First-principles data

rhombohedral Ti2GeN (R-3m), (11-20) surface, 6.0 Å thick by DFT (LDA) → workfunction 3.7 eV